r2SCAN run on rhombohedral Ge31As12 (space group R32) finished: magnetic moment per atom = 0.00 μB per atom
r2SCAN run on tetragonal NaLi2Sc5Co4 (space group P4/mmm) (remark: the magnetic order is undecided) finished: magnetic moment per atom = 0.11 μB per atom
r²SCAN+rVV10 run on TbLu3Br6 (space group P2/m) (remark: 4f moments left out) finished: magnetic moment per atom = 0.00 μB per atom
r2SCAN run on tetragonal TlCuF3 (space group I4/mcm) finished: magnetic moment per atom = 0.00 μB per atom